Calculated properties

HSE run on zinc-blende ZnS [F-43m], interstitial Pd finished: nearest-neighbour Pd–S distance, charge state +2 = 2.46 Å, nearest-neighbour Pd–Zn distance, charge state +1 = 2.55 Å, nearest-neighbour Pd–S distance, charge state 0 = 2.39 Å